Computed values

When lead on the gallium site in GaAl7N8 (Cm) (an ordered alloy) is calculated with DFT-HSE06, the nearest-neighbour Pb–N distance, charge state +1 is 2.09 Å, the displacement of Pb from the lattice site in charge state +1 is 0.01 Å, the nearest-neighbour Pb–N distance, charge state 0 is 2.19 Å, the displacement of Pb from the lattice site in charge state 0 is 0.04 Å, the nearest-neighbour Pb–N distance, charge state -1 is 2.25 Å and the displacement of Pb from the lattice site in charge state -1 is 0.13 Å.